Calculated properties

crystal  symmetry  case  method  result
Ta3InC  Cmcm  -  HSE  density of electronic states g(E) within roughly 0.2 eV on either side of the Fermi level 0.262 states/eV per atom
Ga4AlAs3N2  C2  at 16 GPa  GGA-PBEsol  volume 15.1 Å³/atom
Sc2GeSb  R-3m  -  HSE  lowest Γ-point phonon frequency excluding acoustic modes (imaginary reported as negative) 129.5 cm^-1
InGa2NAs2  Imm2  +3.38% shear strain between [100] and [001]  PET-OMAD-S (machine-learned potential)  lowest Γ-point phonon frequency excluding acoustic modes (imaginary reported as negative) 56.73 cm^-1